Computed values

formula	space group	case	method	remark	result
SnGaY2Ge	P2_1/m	neutral gallium vacancy defect, 30-site supercell	DFT-LDA	-	density of states within about 0.4 eV of the Fermi level 0.545 states/eV per atom
Bi5ZnSr8	I-4	neutral native bismuth interstitial, 28-site supercell	r2SCAN meta-GGA	doubtful: a label or description may not fit the structure that was computed	density of states within about 0.4 eV of the Fermi level 0.218 states/eV per atom
LiIrBi2O6	R3	neutral O vacancy (next to 1 Ir), 30-atom cell	r2SCAN meta-GGA	-	density of states within about 0.4 eV of the Fermi level 0.420 states/eV per atom
InMg2CaO	P4/mmm	-	r²SCAN+D3(BJ)	-	density of states within about 0.4 eV of the Fermi level 0.273 states/eV per atom
AlCu3Ca4	Pmm2	-	r2SCAN meta-GGA	-	density of states within about 0.4 eV of the Fermi level 0.627 states/eV per atom
Zn5MnHf6	Immm	-	DFT (PBEsol)	-	density of states within about 0.4 eV of the Fermi level 0.485 states/eV per atom; shear modulus (Hill average) 55.69 GPa; Young's modulus (Hill average) 146.7 GPa; Poisson's ratio (Hill average) 0.317; longitudinal speed of sound in a polycrystal 4.190 km/s; transverse speed of sound in a polycrystal 2.167 km/s
L12 titanium trialuminide	-	molybdenum substituting for titanium, 1 out of 8	optPBE-vdW	-	density of states within about 0.4 eV of the Fermi level 0.602 states/eV per atom
ZnIr4Ca2Ge3	P-4m2	neutral iridium vacancy defect (site 3 of 3), 30-site supercell	r2SCAN meta-GGA	-	density of states within about 0.4 eV of the Fermi level 0.365 states/eV per atom
AlAg5	P4/mmm	neutral native aluminum interstitial, 24-site supercell	optB86b-vdW	-	density of states within about 0.4 eV of the Fermi level 0.246 states/eV per atom
Ga2Ti6N	P4/mmm	mercury substituting for gallium, 1 out of 8	r²SCAN+SOC	-	density of states within about 0.4 eV of the Fermi level 0.958 states/eV per atom
InIr4Sr2Ge3	P-4m2	-	DFT (PBEsol)	-	density of states within about 0.4 eV of the Fermi level 0.442 states/eV per atom
WTa2Zr2C5	Cm	titanium substituting for zirconium (site 2 of 2), 1 out of 6	DFT (PBEsol)	-	density of states within about 0.4 eV of the Fermi level 0.304 states/eV per atom